First-principles data

## W5Si3 (I4/mcm), jump of one host Si atom into a neighboring Si vacancy, 2.47 Å jump with fractional vector 0, 0, -0.5, from the 4a Si site to an equivalent one
RPBE results
remark: not checked against measurements
migration energy E<sub>m</sub>: 1.04 eV